First-principles data

## cesium rubidium potassium hydride (CsRb2KH4) (P4/mmm), biaxially strained by -4.5% in the (001) plane
N12 results
strain energy Es: 12.30 meV/atom
average in-plane stress (tensile positive): -1.611 GPa

## barium yttrium oxide (BaY2O4) (Fd-3m), +2.25% biaxial strain in (110), no Poisson relaxation
r²SCAN results
strain energy Es: 12.69 meV/atom
average in-plane stress (tensile positive): 5.208 GPa

## Fr4Na4Te3Se (I4mm), +2% uniaxial strain along [110]
r2SCAN+D3(BJ) results
strain energy Es: 1.243 meV/atom
uniaxial stress (tension positive): 0.488 GPa

## Ta2O5 (Cmmm), +1% biaxial strain in the (001) plane
PET-OMAD-S (machine-learned potential) results
strain energy Es: 4.715 meV/atom
average in-plane stress (tensile positive): 5.355 GPa

## orthorhombic perovskite BaTiO3, +1.5% [010]/[001] shear strain
optPBE-vdW results
strain energy Es: 0.168 meV/atom
shear component of the stress tensor: 0.255 GPa

## calcium magnesium selenide (CaMgSe2) (P4/mmm), biaxially strained by -0.5% in the (100) plane
optB88-vdW results
strain energy Es: 0.435 meV/atom
average in-plane stress (tensile positive): -0.592 GPa

## Si7C (P-4m2), +0.5% biaxial strain in the (001) plane
MS1 results
strain energy Es: 0.530 meV/atom
average in-plane stress (tensile positive): 1.066 GPa

## bismuth thallium fluoride (BiTlF6) (R-3), biaxially strained by +2.4% in the (10-10) plane
PBEsol results
strain energy Es: 2.025 meV/atom
average in-plane stress (tensile positive): 0.763 GPa